rev-vdW-DF2 run on Rh(cyclo[CCHCHCHCH])(CO)2 adsorbed on Rh(111) precovered with 5.7 CO per nm², simulation cell of 1.57 nm² in the surface plane finished: shortest adsorbate-surface Rh-Rh bond length = 2.54 Å, d(C_ads–Rh_surf), shortest = 2.00 Å, maximum Rh-C bond length within the adsorbate = 1.98 Å, d_max(C-C) within the adsorbate = 1.49 Å, maximum C-O bond length within the adsorbate = 1.24 Å, adsorbate Rh–O bond length = 2.22 Å